DFT results

At the PBEsol+SOC level, SmScP$_2$ (space group No. 166) shows a computed band-gap energy of 0.00 eV.
According to DFT (PBEsol), ZnCu$_2$Al$_2$S$_6$ (space group No. 1) has a computed band-gap energy of 0.00 eV.
At the hybrid DFT (HSE06) level, Ir2Sn2SeS (space group Pc) (-1.2% biaxial strain in the (010) plane) shows a computed band-gap energy of 1.11 eV.
At the rVV10 level, C$_2$H$_7$N$_3$S$_2$ (space group No. 2) (under 1 GPa) shows a computed band-gap energy of 1.36 eV.
At the HSE06+D3(BJ) level, C6H8P8S8 (space group C2/m) (at 3 GPa) shows a computed band-gap energy of 0.00 eV.
At the SOGGA11 level, Ca2NdRuO6 (space group Fm-3m) (remark: doubtful) shows a computed band-gap energy of 0.00 eV.
At the HSE06+D3 level, CdBi$_2$S$_4$ (space group No. 166) (uniaxial strain ε = +1.5% along [1$\bar{1}$00]) shows a computed band-gap energy of 1.65 eV.
According to DFT (r2SCAN), MnPtNi$_2$N (space group No. 123) (moments aligned ↑↑↓) has a computed band-gap energy of 0.00 eV.
At the hybrid DFT (HSE06) level, Sc$_5$Ag$_4$Al (space group No. 123) (ε$_{biax}$ = +1.5% in the (100) plane, all other strains zero) shows a computed band-gap energy of 0.00 eV.
According to DFT (r2SCAN), La$_3$Au$_3$Al$_4$Ga$_2$ (space group No. 8) (under +3.6% shear between [001] and [010]) has a computed band-gap energy of 0.00 eV.
At the HSE06+D3 level, CSe$_2$ (space group No. 167) (under 1 GPa) shows a computed band-gap energy of 2.84 eV.
At the hybrid DFT (HSE06) level, CsRbLa$_2$O$_4$ (space group No. 187) shows a computed band-gap energy of 4.47 eV.
At the DD-RSH-CAM level, C$_{18}$Br$_6$ (space group No. 43) (under 1.5 GPa) shows a computed band-gap energy of 2.22 eV.
At the hybrid DFT (HSE06) level, Ti$_4$CoCu$_8$Al$_3$ (space group No. 123) (under 8 GPa) (remark: doubtful: the cell isn't fully relaxed) shows a computed band-gap energy of 0.00 eV.
At the DFT (r2SCAN) level, GdPd$_2$P$_2$ (space group No. 139) shows a computed band-gap energy of 0.00 eV.
According to DFT (r2SCAN), MoS3 (space group Pnma) (+2.4% biaxial strain in the (001) plane) has a computed band-gap energy of 0.91 eV.
According to hybrid DFT (HSE06), BaSi$_7$P$_{10}$ (space group No. 1) ((001) biaxial strain, ε = -1.6%) has a computed band-gap energy of 1.27 eV.
According to evGW0@r²SCAN, Be2Zn5S7 (space group R3m) has a computed band-gap energy of 4.13 eV.
At the HSE06+D3 level, ordered Al$_{0.25}$In$_{0.75}$Br$_3$ (space group No. 5) ((100) biaxial strain, ε = +2.4%) shows a computed band-gap energy of 3.75 eV.
According to HSE12s, LiZn5Ga4 (space group R-3m) has a computed band-gap energy of 0.00 eV.
At the HSE12s level, WRh2 (space group I4/mmm) shows a computed band-gap energy of 0.00 eV.
According to evGW0@r²SCAN, SiH8 (space group I-4m2) (at 1 GPa) has a computed band-gap energy of 11.20 eV.
At the DFT (PBEsol) level, Ga$_2$Sn$_4$BiAs (space group No. 1) shows a computed band-gap energy of 0.00 eV.
According to SCAN, Ca$_2$CdSeO$_6$ (space group No. 225) has a computed band-gap energy of 1.22 eV.